According to r2SCAN, tetragonal Er5Pt2Bi [I4/mcm] (remark: metallic, and in good metals electrons carry most of the heat) has a Pugh's ductility index (B/G) of 2.91, a longitudinal wave speed cL of 2.97 km s⁻¹, a speed of sound (transverse waves) of 1.44 km s⁻¹, a mean sound velocity vm of 1.62 km s⁻¹, a Debye temperature of 164 K and a minimum lattice thermal conductivity of 0.38 W m⁻¹ K⁻¹.
At the r2SCAN level, Ni5Cu [P-6m2] shows a formation enthalpy of 0.05 eV per atom.
According to r2SCAN, cubic MgZrNiZn [F-43m] has an ε2^inter(3 eV) of 16 and an ε2^inter(5 eV) of 8.4.
According to r2SCAN, triclinic RuP2O7 [P-1] has an average Bader charge of Ru of 2.07 e, an average Bader charge of P of 3.88 e and an average Bader charge of O of -1.41 e.
According to r2SCAN, NaCd6F12 [R-3] has a 4d orbital population per Cd atom (occupied states) of 10, a mean energy of the filled cadmium 4d states measured from the Fermi level of -9.56 eV, a 2p orbital population per F atom (occupied states) of 5.8 and a mean energy of the filled fluorine 2p states measured from the Fermi level of -6.53 eV.
At the r2SCAN level, orthorhombic Sc2Pt4InGe [Amm2] shows an ε2^inter(0.5 eV) of 40, an ε2^inter(0.75 eV) of 26, an ε2^inter(1 eV) of 27, an ε2^inter(1.25 eV) of 30, an ε2^inter(1.5 eV) of 28 and an ε2^inter(2 eV) of 18.
At the r2SCAN level, monoclinic La3Pt5 [C2/m] shows an average Bader charge of La of 1.59 e and an average Bader charge of Pt of -0.96 e.
According to r2SCAN, trigonal Sr3RhTi2O9 [P-3m1] has an elastic constant C11 of 329 GPa, an elastic constant C12 of 117 GPa, an elastic constant C13 of 121 GPa, an elastic constant C33 of 326 GPa, an elastic constant C44 of 106 GPa and an elastic constant C14 of -2.6 GPa.